First-principles data

compound & symmetry & method & result \\
\hline
Pd$_{9}$Ni$_{2}$Te & P4/mmm, No. 123 & MACE-MPA-0 (machine-learned potential) & min. optical phonon freq. at Γ (imag. as negative) 52.40 cm-1 \\
MnFeRhGe & F$\bar{4}$3m, No. 216 & MACE-MPA-0 (machine-learned potential) & cell volume per atom 13.0 A^3/atom \\